DFT results

formula  case  method  lowest zone-centre optic mode frequency (negative when imaginary) [1/cm]
β-nickel monoaluminide  +3% shear strain between [110] and [001]  CHGNet 0.3.0 (machine-learned potential)  157.6